Calculated properties

compound	symmetry	system	theory	remark	result
cubic ScAl	Pm-3m, cubic	free-standing 0.95 nm thick (110) film, 4 atomic layers, 300 K, current along [1-10]	r2SCAN	not checked against measurements	ballistic Landauer conductance per unit width at μ − EF = -0.2 eV 3.86 G₀/nm; ballistic Landauer conductance per unit width at μ − EF = -0.1 eV 4.50 G₀/nm; ballistic Landauer conductance per unit width at μ − EF = +0.1 eV 5.29 G₀/nm; ballistic Landauer conductance per unit width at μ − EF = +0.2 eV 5.67 G₀/nm
MoCl5/chlorinated m-HfO2(-111) with 2.3 terminal + 6.9 bridging Cl nm⁻²	-	coverage 0.76 per nm², intact	HSE06-D3//r²SCAN+rVV10	not checked against measurements	adsorption energy E_ads (negative = exothermic) -0.82 eV
4-atom cobalt cluster adsorbed on the α-cristobalite SiO2(101) surface bearing 2.4 trimethylsiloxy and 2.4 OH groups per nm²	-	lowest form found, unreacted with the surface	rev-vdW-DF2	the same calculation in r2SCAN+rVV10 missed its lab check; may include a change of the surface itself; an atom lies within the surface; rests on an intact structure that is metastable against reacting with the surface	Eb/n relative to isolated adatoms (positive = attractive) 1.97 eV; E_(N−1) + E1 − EN (adsorbed clusters and isolated adatom) 2.69 eV; energy per metal atom referenced to the bulk phase of the metal 2.62 eV; E_bind per atom, free-atom reference (positive = stable) 2.55 eV; ΔE of fission into supported clusters of size 2 and 2 2.86 eV
gas-phase ligand exchange NbH3Cp2 + AlCl3 → NbH2Cp2Cl + AlHCl2	-	-	PBE0-D3(BJ)//ωB97X-D3(BJ)	not checked against measurements; the saddle lies below the separated products	H(TS) − H(separated reactants) at 298 K on the singlet (S = 0) surface -11.2 kJ mol⁻¹
HfSiO4	I41/amd	Ti on Hf's site next to a vacancy of Si, in its lowest form at each charge	HSE06	the supercell may bias an open shell's anisotropy; not checked against measurements	lowest of the three principal elastic dipole components, charge -3, Fermi level pinned to the VBM (positive = lattice dilation) 7.7 eV; elastic dipole P_mid (intermediate eigenvalue, positive for outward expansion of the crystal), charge -3, EF = VBM 8.3 eV; P_max(q = -3, EF = E_VBM), largest eigenvalue of the elastic dipole tensor (positive = expansion) 19.2 eV
amorphous oxide with a metal composition of In:Ga:Zn = 5:1:3	-	In atom (with a share of the trapped electrons; neighbours O at 2.16, 2.29, 2.31, 2.32 and 2.43 Å; nearest metal In at 2.92 Å; 1.91 Å from the defect) at an O vacancy holding one H (charge -1; as H on metal; the missing O was bonded to 4 In; nearest metals In at 1.8 Å, In at 1.9 Å, In at 2.1 Å, In at 2.8 Å and Ga at 3.7 Å)	LAK ΔSCF on r²SCAN geometries	not checked against measurements; a learned potential made the glass; it may ionize in a larger cell; metals trap two of the electrons, and in HSE06 such forms are almost never as stable as charge +1; without the cell's charged background, about 0.2 eV higher per unit of positive charge	In 3d core-level binding energy shift relative to the In average in the defect-free film -0.40 eV
reaction Ru(C2H5)Cp(CO)2* → RuCp(CO)2* + C2H5* on Ru(10-15) precovered with 8.9 CO per nm²	-	1.69 nm² cell	r²SCAN+rVV10//rev-vdW-DF2	the same calculation in rev-vdW-DF2 missed its lab check on clean surfaces' barriers; the barrier may be far too high, as the path may not begin at the reactant's lowest pose; it binds differently on the clean surface	difference in gas-referenced transition-state energy between the covered and clean surfaces (covered − clean) 0.91 eV
pristine anatase TiO2(101)	-	ordered monolayer of the carboxylic acid C13H23F3O2 (R-COOH → RCOO* + H*, R = 12,12,12-trifluorododecyl, H* on a surface anion)	BEEF-vdW on rev-vdW-DF2 geometries	not checked against measurements; a small difference, which magnifies errors	ΔE_rxn per additional molecule for a coverage change from 2.58 to 3.45 nm⁻² (exothermic if negative) -2.0 eV